Computed values

[r²SCAN] Sc7O2N5 (P-1): variation of reflectance R with polarisation at 633 nm = 8 points, imaginary part of the interband dielectric function averaged over 800–2500 nm = 2.8, average C_abs/V of a small sphere in water (λ = 700–1350 nm) = 40.5 μm² per μm³, average C_abs/V of a small sphere in water (λ = 400–700 nm) = 5.8 μm² per μm³
[r²SCAN] hexagonal BNa3Se3(10-10) surface (P63/m): γ_surf = 0.3 J/m^2
[r²SCAN] orthorhombic BMg2Rh2 (Cmmm): ρ = 6.28 g cm⁻³, energy relative to the most stable decomposition products = 174 meV/atom, energy of cohesion = 4.48 eV atom⁻¹, electronic density of states at the Fermi level N(E_F) = 0.34 per eV per atom
[r²SCAN] Hf3Ti2NbN6 (Cm): energy relative to the most stable decomposition products = 53 meV/atom, electronic density of states at the Fermi level N(E_F) = 0.32 per eV per atom
[r²SCAN] In2PN (I-42d), (100) surface: γ_surf = 1.1 J/m^2
[r²SCAN] orthorhombic OsPtSb2TaY (Pmn21): V/N = 22 Å³/atom
[HSE] pyrochlore Hg2O7Ta2: ε_s = 126
[r²SCAN] Cs2Zn3Se4 (Ibam), temperature: 300: max. principal κ_L (300 K, BTE, r2SCAN) = 1.30 W/m·K, average lattice thermal conductivity κ_L at room temperature without isotope scattering (Boltzmann transport equation, r2SCAN) = 1.13 W/m·K, four-phonon contribution to the total scattering rate of heat-carrying phonons at room temperature (BTE, r2SCAN) = 13.0 %, κ-weighted median phonon MFP (r2SCAN, BTE, 300 K) = 13.6 nm, lattice thermal conductivity along the a axis at room temperature from the Boltzmann transport equation with r2SCAN = 1.30 W/m·K, κ_L along b at room temperature (r2SCAN, phonon BTE) = 1.24 W/m·K